DFT results

At the DFT-r2SCAN level, Pb₂GeSeTe₂ (space group #44) (remark: doubtful) shows a mh* (harmonic average over directions) of 0.172 m0. According to r²SCAN+D3(BJ), BaLuCuSe3 (space group Cmcm) has a mh* (harmonic average over directions) of 0.492 m0. At the DFT-r2SCAN level, Pb₂LaNbO₆ (space group #87) shows a mh* (harmonic average over directions) of 0.672 m0. According to WC, Sr2Mg2SeS3 (space group Pmm2) has a mh* (harmonic average over directions) of 0.552 m0.